Computed values

Within r2SCAN+rVV10, C17H11BrN2 [P-1] is found to have an average QTAIM atomic volume of C of 10.6 Å3, an average QTAIM atomic volume of H of 6.5 Å3, an average QTAIM atomic volume of N of 13.3 Å3 and an average QTAIM atomic volume of Br of 33.2 Å3. CsYBe2Cl8 [R-3] was studied in DFT-HSE06, where its calculated lowest direct bandgap equals 5.45 eV and its calculated E_g^SOC equals 5.32 eV. Within DFT-r2SCAN, the Sr-Au-Ga compound SrAu6Ga4 [P-6m2] is found to have a stiffness coefficient c11 of 145 GPa, a stiffness coefficient c12 of 98.7 GPa, a stiffness coefficient c13 of 77.1 GPa, a stiffness coefficient c33 of 127 GPa and a stiffness coefficient c44 of 16.7 GPa. PuMg2Sb2 (plutonium magnesium antimonide) [P-3m1] was studied in r2SCAN+rVV10, where its E_form equals -0.70 eV per atom. Within DFT-r2SCAN, La2Pd6Ge (lanthanum palladium germanide) [R-3m] is found to have a L* value of 76, a CIE 1976 a* coordinate of -3, a b* coordinate in CIELAB colour space of 2 and a C* value in CIELAB color space of 3. NiZnSb2 (nickel zinc antimonide) [P-3m1] was studied in DFT-r2SCAN, where its Zn NQCC (absolute value) equals 15.1 MHz, its highest NQR transition frequency for Zn equals 4.54 MHz, its electric field gradient V_zz at Sb equals 2.63 ×10²¹ V/m², its asymmetry parameter of the electric field gradient at Sb equals 0.00, its Sb NQCC (absolute value) equals 34.5 MHz and its highest NQR transition frequency for Sb equals 10.4 MHz. Within DFT-r2SCAN, the Nb-Pd-Cu compound NbPd12Cu6 [R-3] is found to have a ρλ figure of merit along the worst transport axis of 23.8 ×10⁻¹⁶ Ω m². Within r2SCAN+U, ZnVF5 (zinc vanadium fluoride) [P2_1/c] is found to have a m_h* (∥ c) of 12 m_0. TbDyCl3 [C2/m] was studied in r2SCAN+rVV10, where its conduction-band density-of-states effective mass equals 2.8 m_0, its conduction-band effective DOS at 300 K equals 1.2e+20 per cm³, its energy of the next conduction band above the lowest one equals 0.11 eV, its hole effective mass equals 2.5 m_0, its valence-band density-of-states effective mass equals 5.5 m_0 and its 300 K effective density of valence-band states N_V equals 3.3e+20 per cm³. Within DFT-r2SCAN, NiZnSi [Pnma] is found to have a volume-normalised absorption cross-section of a small spherical particle in water over 400–700 nm of 13 μm²/μm³ and a volume-normalised absorption cross-section of a small spherical particle in water over 700–1350 nm of 4.9 μm²/μm³. Within DFT-r2SCAN, LaCuMg2S4 [Cmcm] is found to have a stiffness coefficient c11 of 163 GPa, a stiffness coefficient c12 of 47.1 GPa, a stiffness coefficient c13 of 51.0 GPa, a stiffness coefficient c22 of 136 GPa, a stiffness coefficient c23 of 56.8 GPa and a stiffness coefficient c33 of 115 GPa. MgCoP2O7 [P-1] was studied in r2SCAN+U, where its E_form equals -2.50 eV per atom. C11H9F2NO2 [P-1] was studied in r2SCAN+rVV10, where its calculated lowest direct bandgap equals 2.85 eV. the La-Ti-Ir compound LaTi2Ir2 [I4/mmm] was studied in DFT-r2SCAN, where its Drude plasma frequency equals 3.43 eV, its RMS Fermi velocity equals 3.14 ×10⁵ m/s, its bulk resistivity × electron mean free path equals 14.1 ×10⁻¹⁶ Ω m², its min. plasma freq. equals 2.86 eV, its max. plasma freq. equals 3.68 eV and its ρλ product along the best axis equals 12.5 ×10⁻¹⁶ Ω m². Within DFT-r2SCAN, Ca2Pt6Si3 (calcium platinum silicide) [P-62m] is found to have an optical reflectivity R at 450 nm of 50 %, an optical reflectivity R at 550 nm of 49 %, an optical reflectivity R at 633 nm of 54 % and an optical reflectivity R at 650 nm of 55 %. the Ca-Au-Sn compound CaAu2Sn2 [P4/nmm] was studied in DFT-r2SCAN, where its average partial charge on calcium by Bader partitioning equals 1.47 e, its average partial charge on gold by Bader partitioning equals -1.04 e and its average partial charge on tin by Bader partitioning equals 0.30 e. the Ti-Nb-Mo compound Ti5Nb2Mo4 [P-1] was studied in DFT-r2SCAN, where its real part of the dielectric function at 633 nm equals -4.5 and its dielectric loss factor ε″ at 633 nm wavelength equals 25. CaNiRuAs2 (calcium nickel ruthenium arsenide) [I-4m2] was studied in DFT-r2SCAN, where its nearest-neighbour Ni–As distance equals 2.39 angstrom, its nearest-neighbour Ru–As distance equals 2.39 angstrom and its nearest-neighbour Ca–As distance equals 3.17 angstrom. Within DFT-r2SCAN, the Zr-Co-Rh compound ZrCo4Rh [F-43m] is found to have an average partial charge on zirconium by Bader partitioning of 1.64 e, an average partial charge on cobalt by Bader partitioning of -0.23 e and an average partial charge on rhodium by Bader partitioning of -0.73 e. Within r2SCAN+U+rVV10, Rb2FeBr4 (rubidium iron bromide) [P-1] is found to have an E_form of -1.51 eV per atom. the La-Ir-Pd-Ga compound La2IrPd3Ga4 [P-4m2] was studied in DFT-r2SCAN, where its shear modulus G equals 27.7 GPa, its Young's modulus of elasticity equals 76.9 GPa, its lateral contraction ratio ν equals 0.39, its density equals 9.17 g/cm^3, its bulk modulus under hydrostatic loading equals 115 GPa and its elastic anisotropy index Aᵁ equals 0.82. the Rh-Ir-Sn compound Rh2IrSn4 [C2/m] was studied in DFT-r2SCAN, where its nearest-neighbour Rh–Sn distance equals 2.57 angstrom and its nearest-neighbour Ir–Sn distance equals 2.64 angstrom. Within DFT-r2SCAN, Hf2AlN [R-3m] is found to have a Fermi-level DOS projected onto Hf 5d orbitals (per eV per Hf atom) of 0.51, a Fermi-level DOS projected onto Al 3p orbitals (per eV per Al atom) of 0.16 and a Fermi-level DOS projected onto N 2p orbitals (per eV per N atom) of 0.065. Within DFT-HSE06, Ni2SbTe3 [C2/m] is found to have a calculated bandgap of 0.00 eV. Within DFT-r2SCAN, the Ca-Pd-Cu compound Ca4PdCu3 [Pmm2] is found to have a closest Cu–Cu contact distance of 2.44 angstrom, a nearest-neighbour Pd–Cu distance of 2.56 angstrom, a nearest-neighbour Ca–Cu distance of 2.97 angstrom and a nearest-neighbour Ca–Pd distance of 3.03 angstrom. Cu2TaS4 (copper tantalum sulfide) [P-42m] was studied in r2SCAN+rVV10, where its absorptive part ε_2 of the interband dielectric function averaged from 800 to 2500 nm equals 3.2. the Sr-Zr-Ir-Al compound SrZrIr2Al [I-4m2] was studied in DFT-r2SCAN, where its absorptive part ε_2 of the interband dielectric function averaged from 800 to 2500 nm equals 26. the Au-Zn-Al compound Au6ZnAl2 [Fmmm] was studied in DFT-r2SCAN, where its N(E_F) with SOC equals 0.25 per eV per atom. BiTiRuO6 (bismuth titanium ruthenium oxide) [P312] was studied in r2SCAN shifted to the HSE06 gap, where its ordinary refractive index at 589 nm equals 3.41 and its refractive index for 589 nm light polarised parallel to the c-axis equals 3.57. Within r2SCAN+rVV10, NiVSe2 (nickel vanadium selenide) [P2_1/c] is found to have an average vanadium spin moment with its induced spin polarisation included of 1 Bohr magnetons. Within DFT-r2SCAN, the La-Y-Pd compound La3YPd12 [P4/mmm] is found to have a L* value of 77, a CIE 1976 a* coordinate of -1, a b* coordinate in CIELAB colour space of -1 and a C* value in CIELAB color space of 1. Within r2SCAN+rVV10, LiAgAl2Te4 [I-4] is found to have an E_form of -0.61 eV per atom.